Simulation summary

r²SCAN predicts that a neutral Si vacancy in VSi2 (P3112) (27-atom cell) has an electronic density of states near the Fermi level (within about 0.4 eV) of 0.455 states/eV per atom.